Relaxed structures from a DFT study of an ordered alloy with Bi on 1 of 8 P sites in InP (F-43m); neutral In8P7Bi cell of symmetry F-43m, in shear on (111) along [11-2]

They can include metastable forms, forms that only their symmetry keeps from distorting, and reference structures, such as a clean host or a free molecule. Many lattices were held, and may come from another functional.

The crystal with its guest (In8P7Bi), relaxed in r2SCAN with the lattice free:
{"group": "R3m", "cell": {"a": 8.501, "c": 20.821}, "sites": [["Bi", "3a", 0, 0, 0.875], ["In", "3a", 0, 0, 0.0081], ["In", "3a", 0, 0, 0.4994], ["In", "9b", 0.0014, 0.5007, 0.0002], ["In", "9b", 0.1774, 0.3548, 0.8307], ["P", "3a", 0, 0, 0.375], ["P", "9b", 0.001, 0.5005, 0.3747], ["P", "9b", 0.1672, 0.3343, 0.2086]]}

The crystal with its guest (In8P7Bi), relaxed in r2SCAN with its shear strain held at 1.4% and its other strains free:
{"group": "Cm", "cell": {"a": 14.657, "b": 8.517, "c": 8.552, "beta": 125.53}, "sites": [["Bi", "2a", 0.3755, 0.5, 0.1258], ["In", "2a", 0.0077, 0, 0.9912], ["In", "2a", 0.0078, 0, 0.5241], ["In", "2a", 0.4994, 0, 0.5005], ["In", "2a", 0.4994, 0, 0.998], ["In", "4b", 0.242, 0.2339, 0.9917], ["In", "4b", 0.2501, 0.2487, 0.4999], ["P", "2a", 0.374, 0.5, 0.6243], ["P", "2a", 0.3751, 0, 0.6253], ["P", "2a", 0.3762, 0, 0.1263], ["P", "4b", 0.1252, 0.2506, 0.1258], ["P", "4b", 0.1252, 0.2507, 0.6249]]}

The crystal with its guest (In8P7Bi), relaxed in r2SCAN with its shear strain held at 3.5% and its other strains free:
{"group": "Cm", "cell": {"a": 14.563, "b": 8.544, "c": 8.628, "beta": 126.01}, "sites": [["Bi", "2a", 0.3763, 0.5, 0.1272], ["In", "2a", 0.0071, 0, 0.9902], ["In", "2a", 0.0076, 0, 0.5245], ["In", "2a", 0.4994, 0, 0.5005], ["In", "2a", 0.4995, 0, 0.9978], ["In", "4b", 0.2421, 0.234, 0.9916], ["In", "4b", 0.2495, 0.2482, 0.4991], ["P", "2a", 0.3735, 0.5, 0.6239], ["P", "2a", 0.3753, 0, 0.6256], ["P", "2a", 0.3767, 0, 0.1269], ["P", "4b", 0.1253, 0.2504, 0.1256], ["P", "4b", 0.1254, 0.2506, 0.6254]]}

The crystal with its guest (In8P7Bi), relaxed in r2SCAN with its shear strain held at 7% and its other strains free:
{"group": "Cm", "cell": {"a": 14.416, "b": 8.591, "c": 8.755, "beta": 126.85}, "sites": [["Bi", "2a", 0.3781, 0.5, 0.1299], ["In", "2a", 0.0062, 0, 0.988], ["In", "2a", 0.0072, 0, 0.5255], ["In", "2a", 0.4992, 0, 0.5004], ["In", "2a", 0.4995, 0, 0.9973], ["In", "4b", 0.2424, 0.2345, 0.9916], ["In", "4b", 0.2483, 0.2474, 0.4974], ["P", "2a", 0.3723, 0.5, 0.623], ["P", "2a", 0.3756, 0, 0.626], ["P", "2a", 0.3777, 0, 0.1279], ["P", "4b", 0.1255, 0.2501, 0.1253], ["P", "4b", 0.1259, 0.2505, 0.6266]]}

The crystal with its guest (In8P7Bi), relaxed in r2SCAN with its shear strain held at 10.5% and its other strains free:
{"group": "Cm", "cell": {"a": 14.284, "b": 8.639, "c": 8.883, "beta": 127.8}, "sites": [["Bi", "2a", 0.3804, 0.5, 0.1322], ["In", "2a", 0.0054, 0, 0.9858], ["In", "2a", 0.0066, 0, 0.5262], ["In", "2a", 0.4991, 0, 0.5006], ["In", "2a", 0.4994, 0, 0.9969], ["In", "4b", 0.2428, 0.2349, 0.9919], ["In", "4b", 0.2469, 0.2466, 0.496], ["P", "2a", 0.3709, 0.5, 0.6216], ["P", "2a", 0.3758, 0, 0.6263], ["P", "2a", 0.3787, 0, 0.1291], ["P", "4b", 0.1258, 0.2499, 0.125], ["P", "4b", 0.1263, 0.2504, 0.6277]]}

The crystal with its guest (In8P7Bi), relaxed in r2SCAN with its shear strain held at 14% and its other strains free:
{"group": "Cm", "cell": {"a": 14.165, "b": 8.685, "c": 9.011, "beta": 128.83}, "sites": [["Bi", "2a", 0.383, 0.5, 0.1347], ["In", "2a", 0.0046, 0, 0.9834], ["In", "2a", 0.0058, 0, 0.5267], ["In", "2a", 0.4991, 0, 0.501], ["In", "2a", 0.4993, 0, 0.9964], ["In", "4b", 0.2432, 0.2355, 0.9925], ["In", "4b", 0.2453, 0.2457, 0.4944], ["P", "2a", 0.3692, 0.5, 0.6198], ["P", "2a", 0.376, 0, 0.6265], ["P", "2a", 0.38, 0, 0.1304], ["P", "4b", 0.1262, 0.2497, 0.1247], ["P", "4b", 0.1268, 0.2502, 0.6289]]}

The crystal with its guest (In8P7Bi), relaxed in r2SCAN with its shear strain held at 17.5% and its other strains free:
{"group": "Cm", "cell": {"a": 14.057, "b": 8.732, "c": 9.137, "beta": 129.91}, "sites": [["Bi", "2a", 0.3861, 0.5, 0.1374], ["In", "2a", 0.0038, 0, 0.9809], ["In", "2a", 0.0048, 0, 0.5273], ["In", "2a", 0.4991, 0, 0.9958], ["In", "2a", 0.4992, 0, 0.5016], ["In", "4b", 0.2435, 0.2446, 0.4927], ["In", "4b", 0.2439, 0.2359, 0.9933], ["P", "2a", 0.367, 0.5, 0.6176], ["P", "2a", 0.3762, 0, 0.6266], ["P", "2a", 0.3815, 0, 0.1319], ["P", "4b", 0.1266, 0.2495, 0.1244], ["P", "4b", 0.1272, 0.2498, 0.6301]]}

The crystal with its guest (In8P7Bi), relaxed in r2SCAN with its shear strain held at 21% and its other strains free:
{"group": "Cm", "cell": {"a": 13.959, "b": 8.775, "c": 9.263, "beta": 131.02}, "sites": [["Bi", "2a", 0.3901, 0.5, 0.1411], ["In", "2a", 0.0029, 0, 0.978], ["In", "2a", 0.0036, 0, 0.5281], ["In", "2a", 0.4991, 0, 0.9955], ["In", "2a", 0.4992, 0, 0.5021], ["In", "4b", 0.2412, 0.2434, 0.4906], ["In", "4b", 0.2447, 0.2366, 0.9942], ["P", "2a", 0.3642, 0.5, 0.6149], ["P", "2a", 0.3765, 0, 0.6269], ["P", "2a", 0.3832, 0, 0.1336], ["P", "4b", 0.1271, 0.2493, 0.124], ["P", "4b", 0.1276, 0.2495, 0.6312]]}

The crystal with its guest (In8P7Bi), relaxed in r2SCAN with its shear strain held at 24.5% and its other strains free:
{"group": "Cm", "cell": {"a": 13.879, "b": 8.796, "c": 9.392, "beta": 132.17}, "sites": [["Bi", "2a", 0.403, 0.5, 0.154], ["In", "2a", 0.0015, 0, 0.9707], ["In", "2a", 0.0028, 0, 0.5338], ["In", "2a", 0.4979, 0, 0.5014], ["In", "2a", 0.498, 0, 0.9938], ["In", "4b", 0.2359, 0.2406, 0.4853], ["In", "4b", 0.2481, 0.2404, 0.9978], ["P", "2a", 0.3571, 0.5, 0.6076], ["P", "2a", 0.3758, 0, 0.6259], ["P", "2a", 0.3849, 0, 0.1352], ["P", "4b", 0.1273, 0.2492, 0.1216], ["P", "4b", 0.1281, 0.2496, 0.6341]]}

The crystal with its guest (In8P7Bi), relaxed in r2SCAN with its shear strain held at 22.75% and its other strains free:
{"group": "Cm", "cell": {"a": 13.916, "b": 8.787, "c": 9.327, "beta": 131.6}, "sites": [["Bi", "2a", 0.3966, 0.5, 0.1476], ["In", "2a", 0.0022, 0, 0.9744], ["In", "2a", 0.0032, 0, 0.531], ["In", "2a", 0.4985, 0, 0.9946], ["In", "2a", 0.4986, 0, 0.5018], ["In", "4b", 0.2386, 0.242, 0.488], ["In", "4b", 0.2465, 0.2387, 0.9961], ["P", "2a", 0.3607, 0.5, 0.6112], ["P", "2a", 0.376, 0, 0.6262], ["P", "2a", 0.384, 0, 0.1343], ["P", "4b", 0.1271, 0.2493, 0.1227], ["P", "4b", 0.1278, 0.2496, 0.6327]]}

The crystal with its guest (In8P7Bi), relaxed in r2SCAN with its shear strain held at 28% and its other strains free:
{"group": "Cm", "cell": {"a": 13.811, "b": 8.787, "c": 9.523, "beta": 133.33}, "sites": [["Bi", "2a", 0.4196, 0.5, 0.1702], ["In", "2a", 0.4976, 0.5, 0.9592], ["In", "2a", 0.498, 0, 0.9928], ["In", "2a", 0.4983, 0.5, 0.5369], ["In", "2a", 0.4987, 0, 0.5035], ["In", "4b", 0.2285, 0.2353, 0.4781], ["In", "4b", 0.2529, 0.2434, 0.0026], ["P", "2a", 0.3454, 0.5, 0.5958], ["P", "2a", 0.3767, 0, 0.6267], ["P", "2a", 0.3899, 0, 0.1401], ["P", "4b", 0.1279, 0.248, 0.1184], ["P", "4b", 0.1286, 0.248, 0.6382]]}

The crystal with its guest (In8P7Bi), relaxed in r2SCAN with its shear strain held at 31.5% and its other strains free:
{"group": "Cm", "cell": {"a": 13.77, "b": 8.748, "c": 9.664, "beta": 134.49}, "sites": [["Bi", "2a", 0.4311, 0.5, 0.1813], ["In", "2a", 0, 0.5, 0.507], ["In", "2a", 0.0001, 0.5, 0.9929], ["In", "2a", 0.4917, 0.5, 0.9482], ["In", "2a", 0.4918, 0.5, 0.5354], ["In", "4b", 0.2215, 0.2298, 0.4714], ["In", "4b", 0.2554, 0.242, 0.0052], ["P", "2a", 0.3341, 0.5, 0.5842], ["P", "2a", 0.3794, 0, 0.6295], ["P", "2a", 0.3987, 0, 0.1488], ["P", "4b", 0.1298, 0.2456, 0.1169], ["P", "4b", 0.1299, 0.2456, 0.6428]]}

The crystal with its guest (In8P7Bi), relaxed in r2SCAN with its shear strain held at 35% and its other strains free:
{"group": "Cm", "cell": {"a": 13.732, "b": 8.706, "c": 9.619, "beta": 134.36}, "sites": [["Bi", "2a", 0.2498, 0, 0.3133], ["In", "2a", 0.0092, 0, 0.5078], ["In", "2a", 0.0451, 0.5, 0.5587], ["In", "2a", 0.4548, 0.5, 0.9681], ["In", "2a", 0.4908, 0, 0.9891], ["In", "4b", 0.2501, 0.2619, 0.495], ["In", "4b", 0.2502, 0.2266, 0.0338], ["P", "2a", 0.2499, 0.5, 0.3425], ["P", "2a", 0.2499, 0.5, 0.9225], ["P", "2a", 0.25, 0, 0.8678], ["P", "4b", 0.0149, 0.2563, 0.3832], ["P", "4b", 0.4851, 0.2563, 0.853]]}

The crystal with its guest (In8P7Bi), relaxed in r2SCAN with its shear strain held at 38.5% and its other strains free:
{"group": "Cm", "cell": {"a": 13.682, "b": 8.677, "c": 9.421, "beta": 133.2}, "sites": [["Bi", "2a", 0.249, 0, 0.3102], ["In", "2a", 0.0095, 0, 0.5093], ["In", "2a", 0.0444, 0.5, 0.5608], ["In", "2a", 0.4552, 0.5, 0.9705], ["In", "2a", 0.491, 0, 0.9898], ["In", "4b", 0.2503, 0.2641, 0.4987], ["In", "4b", 0.2504, 0.2253, 0.0361], ["P", "2a", 0.2495, 0.5, 0.9237], ["P", "2a", 0.2497, 0.5, 0.3389], ["P", "2a", 0.2502, 0, 0.8641], ["P", "4b", 0.0154, 0.2568, 0.3818], ["P", "4b", 0.4846, 0.2568, 0.8498]]}

The crystal with its guest (In8P7Bi), relaxed in r2SCAN with its shear strain held at 42% and its other strains free:
{"group": "Cm", "cell": {"a": 13.628, "b": 8.654, "c": 9.223, "beta": 131.99}, "sites": [["Bi", "2a", 0.2482, 0, 0.3084], ["In", "2a", 0.0096, 0, 0.5106], ["In", "2a", 0.0433, 0.5, 0.5624], ["In", "2a", 0.4561, 0.5, 0.9732], ["In", "2a", 0.4913, 0, 0.9907], ["In", "4b", 0.2505, 0.2665, 0.503], ["In", "4b", 0.2507, 0.2244, 0.0377], ["P", "2a", 0.2492, 0.5, 0.9239], ["P", "2a", 0.2495, 0.5, 0.3358], ["P", "2a", 0.2503, 0, 0.8599], ["P", "4b", 0.0156, 0.2572, 0.3801], ["P", "4b", 0.4844, 0.2571, 0.8466]]}

The crystal with its guest (In8P7Bi), relaxed in r2SCAN with its shear strain held at 26.25% and its other strains free:
{"group": "Cm", "cell": {"a": 13.841, "b": 8.801, "c": 9.456, "beta": 132.76}, "sites": [["Bi", "2a", 0.4095, 0.5, 0.1602], ["In", "2a", 0.0002, 0, 0.9666], ["In", "2a", 0.0015, 0, 0.5352], ["In", "2a", 0.4975, 0, 0.993], ["In", "2a", 0.4981, 0, 0.5022], ["In", "4b", 0.2331, 0.2389, 0.4826], ["In", "4b", 0.2499, 0.2417, 0.9998], ["P", "2a", 0.353, 0.5, 0.6033], ["P", "2a", 0.3759, 0, 0.6259], ["P", "2a", 0.3867, 0, 0.137], ["P", "4b", 0.1274, 0.249, 0.1203], ["P", "4b", 0.1284, 0.2492, 0.6357]]}

The crystal with its guest (In8P7Bi), relaxed in PBEsol with the lattice free:
{"group": "F-43m", "cell": {"a": 11.965}, "sites": [["Bi", "4c", 0.25, 0.25, 0.25], ["In", "16e", 0.1168, 0.1168, 0.1168], ["In", "16e", 0.1256, 0.1256, 0.6256], ["P", "4d", 0.25, 0.25, 0.75], ["P", "24f", 0, 0, 0.2509]]}

The crystal with its guest (In8P7Bi), relaxed in PBEsol with its shear strain held at 1.4% and its other strains free:
{"group": "Cm", "cell": {"a": 14.589, "b": 8.477, "c": 8.512, "beta": 125.53}, "sites": [["Bi", "2a", 0.3754, 0.5, 0.1257], ["In", "2a", 0.0078, 0, 0.9909], ["In", "2a", 0.0079, 0, 0.5245], ["In", "2a", 0.4994, 0, 0.5005], ["In", "2a", 0.4994, 0, 0.9979], ["In", "4b", 0.2417, 0.2335, 0.9915], ["In", "4b", 0.2502, 0.2486, 0.5], ["P", "2a", 0.3738, 0.5, 0.6241], ["P", "2a", 0.3752, 0, 0.6254], ["P", "2a", 0.3764, 0, 0.1265], ["P", "4b", 0.1252, 0.2508, 0.126], ["P", "4b", 0.1252, 0.2509, 0.6247]]}

The crystal with its guest (In8P7Bi), relaxed in PBEsol with its shear strain held at 3.5% and its other strains free:
{"group": "Cm", "cell": {"a": 14.494, "b": 8.505, "c": 8.587, "beta": 126.01}, "sites": [["Bi", "2a", 0.3762, 0.5, 0.1271], ["In", "2a", 0.0072, 0, 0.9898], ["In", "2a", 0.0076, 0, 0.525], ["In", "2a", 0.4994, 0, 0.5006], ["In", "2a", 0.4995, 0, 0.9977], ["In", "4b", 0.2419, 0.2336, 0.9914], ["In", "4b", 0.2495, 0.2481, 0.4991], ["P", "2a", 0.3732, 0.5, 0.6236], ["P", "2a", 0.3754, 0, 0.6257], ["P", "2a", 0.377, 0, 0.1272], ["P", "4b", 0.1253, 0.2505, 0.1258], ["P", "4b", 0.1254, 0.2507, 0.6253]]}

The crystal with its guest (In8P7Bi), relaxed in PBEsol with its shear strain held at 7% and its other strains free:
{"group": "Cm", "cell": {"a": 14.346, "b": 8.551, "c": 8.714, "beta": 126.85}, "sites": [["Bi", "2a", 0.3784, 0.5, 0.1303], ["In", "2a", 0.0062, 0, 0.9875], ["In", "2a", 0.0073, 0, 0.5264], ["In", "2a", 0.4992, 0, 0.5004], ["In", "2a", 0.4995, 0, 0.9972], ["In", "4b", 0.2423, 0.2341, 0.9915], ["In", "4b", 0.2481, 0.2472, 0.4972], ["P", "2a", 0.3717, 0.5, 0.6226], ["P", "2a", 0.3757, 0, 0.6261], ["P", "2a", 0.3781, 0, 0.1283], ["P", "4b", 0.1256, 0.2502, 0.1253], ["P", "4b", 0.1259, 0.2506, 0.6266]]}

The crystal with its guest (In8P7Bi), relaxed in PBEsol with its shear strain held at 10.5% and its other strains free:
{"group": "Cm", "cell": {"a": 14.215, "b": 8.597, "c": 8.84, "beta": 127.81}, "sites": [["Bi", "2a", 0.3818, 0.5, 0.134], ["In", "2a", 0.0053, 0, 0.9846], ["In", "2a", 0.007, 0, 0.5284], ["In", "2a", 0.4989, 0, 0.5004], ["In", "2a", 0.4993, 0, 0.9966], ["In", "4b", 0.243, 0.2352, 0.9921], ["In", "4b", 0.2463, 0.2461, 0.4952], ["P", "2a", 0.3697, 0.5, 0.6206], ["P", "2a", 0.3757, 0, 0.6262], ["P", "2a", 0.379, 0, 0.1293], ["P", "4b", 0.1258, 0.25, 0.1246], ["P", "4b", 0.1264, 0.2506, 0.628]]}

The crystal with its guest (In8P7Bi), relaxed in PBEsol with its shear strain held at 14% and its other strains free:
{"group": "Cm", "cell": {"a": 14.097, "b": 8.642, "c": 8.967, "beta": 128.84}, "sites": [["Bi", "2a", 0.386, 0.5, 0.138], ["In", "2a", 0.0046, 0, 0.9813], ["In", "2a", 0.0064, 0, 0.53], ["In", "2a", 0.4987, 0, 0.5005], ["In", "2a", 0.4989, 0, 0.9959], ["In", "4b", 0.244, 0.2363, 0.9932], ["In", "4b", 0.2442, 0.2449, 0.4931], ["P", "2a", 0.3672, 0.5, 0.618], ["P", "2a", 0.3758, 0, 0.6262], ["P", "2a", 0.3802, 0, 0.1305], ["P", "4b", 0.1261, 0.2499, 0.124], ["P", "4b", 0.1269, 0.2505, 0.6295]]}

The crystal with its guest (In8P7Bi), relaxed in PBEsol with its shear strain held at 17.5% and its other strains free:
{"group": "Cm", "cell": {"a": 13.988, "b": 8.684, "c": 9.092, "beta": 129.92}, "sites": [["Bi", "2a", 0.3916, 0.5, 0.1431], ["In", "2a", 0.004, 0, 0.9775], ["In", "2a", 0.0055, 0, 0.5318], ["In", "2a", 0.4983, 0, 0.995], ["In", "2a", 0.4985, 0, 0.5008], ["In", "4b", 0.2415, 0.2433, 0.4905], ["In", "4b", 0.2453, 0.2379, 0.9947], ["P", "2a", 0.3638, 0.5, 0.6144], ["P", "2a", 0.3758, 0, 0.6261], ["P", "2a", 0.3815, 0, 0.132], ["P", "4b", 0.1264, 0.2499, 0.1232], ["P", "4b", 0.1273, 0.2503, 0.6311]]}

The crystal with its guest (In8P7Bi), relaxed in PBEsol with its shear strain held at 21% and its other strains free:
{"group": "Cm", "cell": {"a": 13.889, "b": 8.694, "c": 9.215, "beta": 131.05}, "sites": [["Bi", "2a", 0.4118, 0.5, 0.1631], ["In", "2a", 0.0028, 0, 0.9661], ["In", "2a", 0.0044, 0, 0.5415], ["In", "2a", 0.4964, 0, 0.9927], ["In", "2a", 0.4968, 0, 0.4996], ["In", "4b", 0.2338, 0.2388, 0.4829], ["In", "4b", 0.2511, 0.245, 0.0007], ["P", "2a", 0.3529, 0.5, 0.6036], ["P", "2a", 0.3745, 0, 0.6246], ["P", "2a", 0.3825, 0, 0.1329], ["P", "4b", 0.1265, 0.2501, 0.119], ["P", "4b", 0.1276, 0.2505, 0.6353]]}

The crystal with its guest (In8P7Bi), relaxed in PBEsol with its shear strain held at 24.5% and its other strains free:
{"group": "Cm", "cell": {"a": 13.802, "b": 8.679, "c": 9.339, "beta": 132.21}, "sites": [["Bi", "2a", 0.4294, 0.5, 0.1803], ["In", "2a", 0.4971, 0.5, 0.9519], ["In", "2a", 0.4976, 0, 0.9922], ["In", "2a", 0.4984, 0.5, 0.5443], ["In", "2a", 0.4987, 0, 0.5034], ["In", "4b", 0.2251, 0.2321, 0.4744], ["In", "4b", 0.2568, 0.247, 0.0065], ["P", "2a", 0.3385, 0.5, 0.5892], ["P", "2a", 0.3758, 0, 0.6257], ["P", "2a", 0.3896, 0, 0.14], ["P", "4b", 0.1272, 0.2478, 0.1154], ["P", "4b", 0.1284, 0.2479, 0.6402]]}

The crystal with its guest (In8P7Bi), relaxed in PBEsol with its shear strain held at 19.25% and its other strains free:
{"group": "Cm", "cell": {"a": 13.942, "b": 8.69, "c": 9.156, "beta": 130.48}, "sites": [["Bi", "2a", 0.4003, 0.5, 0.1519], ["In", "2a", 0.0035, 0, 0.9726], ["In", "2a", 0.0054, 0, 0.5366], ["In", "2a", 0.4973, 0, 0.9937], ["In", "2a", 0.4976, 0, 0.5003], ["In", "4b", 0.2381, 0.2416, 0.487], ["In", "4b", 0.2479, 0.241, 0.9974], ["P", "2a", 0.3593, 0.5, 0.6099], ["P", "2a", 0.3749, 0, 0.6251], ["P", "2a", 0.3821, 0, 0.1326], ["P", "4b", 0.1264, 0.2501, 0.1212], ["P", "4b", 0.1275, 0.2506, 0.633]]}

The crystal with its guest (In8P7Bi), relaxed in PBEsol with its shear strain held at 28% and its other strains free:
{"group": "Cm", "cell": {"a": 13.738, "b": 8.652, "c": 9.472, "beta": 133.35}, "sites": [["Bi", "2a", 0.4378, 0.5, 0.1885], ["In", "2a", 0.0016, 0.5, 0.9933], ["In", "2a", 0.002, 0.5, 0.5099], ["In", "2a", 0.4897, 0.5, 0.9404], ["In", "2a", 0.4903, 0.5, 0.5401], ["In", "4b", 0.2182, 0.2263, 0.4678], ["In", "4b", 0.2596, 0.2427, 0.0092], ["P", "2a", 0.3261, 0.5, 0.5767], ["P", "2a", 0.3786, 0, 0.6286], ["P", "2a", 0.4015, 0, 0.1517], ["P", "4b", 0.1289, 0.2442, 0.1144], ["P", "4b", 0.1295, 0.2442, 0.644]]}

The crystal with its guest (In8P7Bi), relaxed in PBEsol with its shear strain held at 31.5% and its other strains free:
{"group": "Cm", "cell": {"a": 13.699, "b": 8.63, "c": 9.615, "beta": 134.5}, "sites": [["Bi", "2a", 0.4402, 0.5, 0.1905], ["In", "2a", 0.0036, 0.5, 0.9936], ["In", "2a", 0.0038, 0.5, 0.5137], ["In", "2a", 0.4847, 0.5, 0.9349], ["In", "2a", 0.485, 0.5, 0.5351], ["In", "4b", 0.2146, 0.2236, 0.4644], ["In", "4b", 0.2587, 0.2379, 0.0086], ["P", "2a", 0.3201, 0.5, 0.5703], ["P", "2a", 0.3817, 0, 0.6317], ["P", "2a", 0.4103, 0, 0.1604], ["P", "4b", 0.1309, 0.242, 0.1154], ["P", "4b", 0.1311, 0.242, 0.6466]]}

The crystal with its guest (In8P7Bi), relaxed in RPBE with the lattice free:
{"group": "F-43m", "cell": {"a": 12.265}, "sites": [["Bi", "4d", 0.25, 0.25, 0.75], ["In", "16e", 0.1169, 0.1169, 0.6169], ["In", "16e", 0.1256, 0.1256, 0.1256], ["P", "4c", 0.25, 0.25, 0.25], ["P", "24f", 0, 0, 0.2495]]}

The crystal with its guest (In8P7Bi), relaxed in RPBE with its shear strain held at 1.4% and its other strains free:
{"group": "Cm", "cell": {"a": 14.955, "b": 8.688, "c": 8.726, "beta": 125.53}, "sites": [["Bi", "2a", 0.3755, 0.5, 0.1259], ["In", "2a", 0.0077, 0, 0.9912], ["In", "2a", 0.0078, 0, 0.5241], ["In", "2a", 0.4994, 0, 0.5005], ["In", "2a", 0.4994, 0, 0.998], ["In", "4b", 0.2419, 0.2338, 0.9917], ["In", "4b", 0.2502, 0.2487, 0.5], ["P", "2a", 0.3743, 0.5, 0.6245], ["P", "2a", 0.3751, 0, 0.6252], ["P", "2a", 0.3759, 0, 0.1259], ["P", "4b", 0.1251, 0.2504, 0.1255], ["P", "4b", 0.1252, 0.2505, 0.6251]]}

The crystal with its guest (In8P7Bi), relaxed in RPBE with its shear strain held at 3.5% and its other strains free:
{"group": "Cm", "cell": {"a": 14.859, "b": 8.715, "c": 8.804, "beta": 125.99}, "sites": [["Bi", "2a", 0.3761, 0.5, 0.127], ["In", "2a", 0.0072, 0, 0.9902], ["In", "2a", 0.0076, 0, 0.5243], ["In", "2a", 0.4994, 0, 0.5005], ["In", "2a", 0.4995, 0, 0.9978], ["In", "4b", 0.2419, 0.2339, 0.9915], ["In", "4b", 0.2497, 0.2483, 0.4993], ["P", "2a", 0.3739, 0.5, 0.6243], ["P", "2a", 0.3753, 0, 0.6256], ["P", "2a", 0.3763, 0, 0.1265], ["P", "4b", 0.1253, 0.2502, 0.1255], ["P", "4b", 0.1254, 0.2504, 0.6256]]}

The crystal with its guest (In8P7Bi), relaxed in RPBE with its shear strain held at 7% and its other strains free:
{"group": "Cm", "cell": {"a": 14.709, "b": 8.759, "c": 8.935, "beta": 126.83}, "sites": [["Bi", "2a", 0.3779, 0.5, 0.1295], ["In", "2a", 0.0063, 0, 0.9881], ["In", "2a", 0.0071, 0, 0.5254], ["In", "2a", 0.4993, 0, 0.5005], ["In", "2a", 0.4996, 0, 0.9974], ["In", "4b", 0.2423, 0.2342, 0.9915], ["In", "4b", 0.2485, 0.2474, 0.4978], ["P", "2a", 0.3728, 0.5, 0.6235], ["P", "2a", 0.3756, 0, 0.6259], ["P", "2a", 0.3773, 0, 0.1275], ["P", "4b", 0.1255, 0.2499, 0.1252], ["P", "4b", 0.1258, 0.2503, 0.6266]]}

The crystal with its guest (In8P7Bi), relaxed in RPBE with its shear strain held at 10.5% and its other strains free:
{"group": "Cm", "cell": {"a": 14.58, "b": 8.803, "c": 9.069, "beta": 127.77}, "sites": [["Bi", "2a", 0.3803, 0.5, 0.1322], ["In", "2a", 0.0054, 0, 0.9859], ["In", "2a", 0.0067, 0, 0.5264], ["In", "2a", 0.4992, 0, 0.5006], ["In", "2a", 0.4995, 0, 0.9971], ["In", "4b", 0.2427, 0.2348, 0.9918], ["In", "4b", 0.2471, 0.2465, 0.4962], ["P", "2a", 0.3714, 0.5, 0.6222], ["P", "2a", 0.3758, 0, 0.6262], ["P", "2a", 0.3782, 0, 0.1284], ["P", "4b", 0.1258, 0.2497, 0.1248], ["P", "4b", 0.1262, 0.2502, 0.6277]]}

The crystal with its guest (In8P7Bi), relaxed in RPBE with its shear strain held at 14% and its other strains free:
{"group": "Cm", "cell": {"a": 14.461, "b": 8.848, "c": 9.201, "beta": 128.78}, "sites": [["Bi", "2a", 0.3829, 0.5, 0.1345], ["In", "2a", 0.0047, 0, 0.9835], ["In", "2a", 0.006, 0, 0.527], ["In", "2a", 0.4991, 0, 0.5009], ["In", "2a", 0.4994, 0, 0.9966], ["In", "4b", 0.2431, 0.2353, 0.9924], ["In", "4b", 0.2456, 0.2457, 0.4948], ["P", "2a", 0.3698, 0.5, 0.6206], ["P", "2a", 0.376, 0, 0.6264], ["P", "2a", 0.3793, 0, 0.1296], ["P", "4b", 0.1261, 0.2496, 0.1245], ["P", "4b", 0.1266, 0.25, 0.6288]]}

The crystal with its guest (In8P7Bi), relaxed in RPBE with its shear strain held at 17.5% and its other strains free:
{"group": "Cm", "cell": {"a": 14.358, "b": 8.892, "c": 9.334, "beta": 129.88}, "sites": [["Bi", "2a", 0.3858, 0.5, 0.1368], ["In", "2a", 0.004, 0, 0.9809], ["In", "2a", 0.0052, 0, 0.5274], ["In", "2a", 0.4991, 0, 0.9962], ["In", "2a", 0.4991, 0, 0.5014], ["In", "4b", 0.2436, 0.2359, 0.9931], ["In", "4b", 0.244, 0.2447, 0.4934], ["P", "2a", 0.3681, 0.5, 0.6185], ["P", "2a", 0.3763, 0, 0.6267], ["P", "2a", 0.3804, 0, 0.1309], ["P", "4b", 0.1264, 0.2495, 0.1243], ["P", "4b", 0.1271, 0.2499, 0.6298]]}

The crystal with its guest (In8P7Bi), relaxed in RPBE with its shear strain held at 21% and its other strains free:
{"group": "Cm", "cell": {"a": 14.266, "b": 8.93, "c": 9.468, "beta": 130.97}, "sites": [["Bi", "2a", 0.3904, 0.5, 0.1416], ["In", "2a", 0.0031, 0, 0.978], ["In", "2a", 0.0041, 0, 0.5292], ["In", "2a", 0.4989, 0, 0.5016], ["In", "2a", 0.499, 0, 0.9956], ["In", "4b", 0.2416, 0.2433, 0.491], ["In", "4b", 0.2445, 0.2367, 0.9938], ["P", "2a", 0.3652, 0.5, 0.6159], ["P", "2a", 0.3765, 0, 0.6268], ["P", "2a", 0.3819, 0, 0.1322], ["P", "4b", 0.1269, 0.2493, 0.1238], ["P", "4b", 0.1274, 0.2496, 0.6309]]}

The crystal with its guest (In8P7Bi), relaxed in RPBE with its shear strain held at 24.5% and its other strains free:
{"group": "Cm", "cell": {"a": 14.184, "b": 8.955, "c": 9.599, "beta": 132.12}, "sites": [["Bi", "2a", 0.3991, 0.5, 0.15], ["In", "2a", 0.0019, 0, 0.9728], ["In", "2a", 0.0029, 0, 0.5321], ["In", "2a", 0.4982, 0, 0.5015], ["In", "2a", 0.4985, 0, 0.9948], ["In", "4b", 0.2378, 0.2411, 0.4873], ["In", "4b", 0.2465, 0.2388, 0.996], ["P", "2a", 0.3601, 0.5, 0.6108], ["P", "2a", 0.3765, 0, 0.6267], ["P", "2a", 0.3837, 0, 0.1339], ["P", "4b", 0.1274, 0.2492, 0.1228], ["P", "4b", 0.1278, 0.2494, 0.6327]]}

The crystal with its guest (In8P7Bi), relaxed in RPBE with its shear strain held at 26.25% and its other strains free:
{"group": "Cm", "cell": {"a": 14.151, "b": 8.957, "c": 9.667, "beta": 132.7}, "sites": [["Bi", "2a", 0.4072, 0.5, 0.158], ["In", "2a", 0.001, 0, 0.9682], ["In", "2a", 0.0019, 0, 0.5348], ["In", "2a", 0.4977, 0, 0.5012], ["In", "2a", 0.4978, 0, 0.9938], ["In", "4b", 0.2347, 0.2392, 0.4843], ["In", "4b", 0.2485, 0.2411, 0.9981], ["P", "2a", 0.3557, 0.5, 0.6062], ["P", "2a", 0.3764, 0, 0.6265], ["P", "2a", 0.3846, 0, 0.1348], ["P", "4b", 0.1275, 0.2491, 0.1214], ["P", "4b", 0.128, 0.2493, 0.6344]]}
